Simulation summary

Formula & System & Theory & Remark & Result \\
\hline
wurtzite Al$_{0.67}$Sc$_{0.33}$N containing 16.7 at.% yttrium relative to total cations & ε = 0% (biaxial), (0001) film, Al$_{24}$Sc$_{16}$Y$_8$N$_{48}$ SQS supercell, collective wurtzite-to-wurtzite inversion via the layered-hexagonal geometry & DFT (LDA) & - & ferroelectric polarization P$_s$ along c, half of the total reversal 2P_s 83.8 μC/cm² \\
aqueous [WO3Cl2]³⁻ & trigonal bipyramidal, doublet & ωB97M-V/SMD//B3LYP-D4 with no outer waters & - & IAO partial charge of W 1.61 e; average net charge per Cl ligand from IAO population analysis -0.68 e; average oxo ligand charge (IAO) -1.09 e; atomic spin population of tungsten 0.81 \\
interstitial hydrogen near the interface between HfO$_2$ and Ge(001) & 0.1 Å into the Ge from interface 2, the lower (001) face of Ge against HfO2, bonded to 1 O at charge +1, bonded to 1 O at charge -1 & HISS & one site in one model; one charge is only metastable; includes a wider rearrangement of the stack; the H stays a proton, with its electrons on the stack's own atoms; its depth differs with its charge; the same calculation in HSE06 missed its lab check & thermodynamic transition level ε(+1/0) relative to the Ge valence band maximum 2.88 eV; thermodynamic transition level ε(+1/-1) relative to the Ge valence band maximum 1.75 eV \\
single W adatom on the Cu_0.75Ga_0.25 top layer of Cu(111) & - & transition-state theory on r²SCAN+rVV10 & not checked against measurements; functionals disagree on its spin; the added element's arrangement is assumed & hop frequency per pathway in the easiest direction at 25 °C 9.8e+09 s⁻¹; hop frequency per pathway in the easiest direction at 100 °C 2.6e+10 s⁻¹ \\